Compound, Case, Method, Remark, "EB(W 4f7/2) (EF = 0, calibrated to one experimental line) [eV]", Binding energy offset of the tungsten 4f7/2 photoemission peak from the substrate's own peak [eV]
"W(110), with half a layer of O in threefold hollows (2×1)", "surface W atom (bonded to 2 O and 10 W, and to Cl of the adsorbate; 1.1 Å below the adsorbate-free surface's top heavy atom; one of 2 alike) beside the adsorbed product of the step HfCl4 → HfCl3* + Cl*, coverage 0.88 per nm²", PBEsol ΔSCF on r²SCAN+rVV10 geometries, "its lab check passed, but had no case like this; the product may have lower forms", 31.76, 0.37